Computed values

1. CdGeBi2 (I-42d, tetragonal), type: NaFeO2: the RPA on a second structure type (on r2SCAN's orbitals) relative energy of the α-NaFeO2-type form by the RPA 3 meV per atom, absolute RPA energy difference from the α-NaFeO2-type form 3 meV per atom